Calculated properties

Compound	Space group	Case	Functional	Computed largest gap near EF [eV]	Computed HOMO-LUMO energy gap ΔEHL [eV]
ordered Sr₀.₇₅Ca₀.₂₅S	Cmmm	Te substituting for S (Te_S) (next to 1 Ca and 5 Sr), 1 of 16 replaced	DFT-HSE06	3.188	3.188